Calculated properties

HSE06 run on HfO₂ (Pca2₁), lutetium on the hafnium site (Lu_Hf), charge +1, spin 1, about C1 symmetry, nucleus: O with 3 Hf at 2.07 to 2.17 Å, 2.73 Å from the atom with the most spin (remark: a lower, rearranged state exists; the electron may be partly the host's own) finished: principal ¹⁷O hyperfine value (smallest in size) = 0.48 MHz, principal ¹⁷O hyperfine value (middle in size) = 0.58 MHz, principal ¹⁷O hyperfine value (largest in size) = -11.5 MHz, core-polarization part of the isotropic ¹⁷O hyperfine coupling = 3.34 MHz
HSE06 run on alpha-Al₂O₃, molybdenum on the aluminum site (Mo_Al), charge -1, spin 1, about C3 symmetry, nucleus: O with 4 Al at 1.85 to 1.98 Å, 3.8 Å from the atom with the most spin, mean of 3 alike finished: principal ¹⁷O hyperfine value (smallest in size) = -0.73 MHz, principal ¹⁷O hyperfine value (middle in size) = -0.75 MHz, principal ¹⁷O hyperfine value (largest in size) = -1.41 MHz, core-polarization part of the isotropic ¹⁷O hyperfine coupling = 0.02 MHz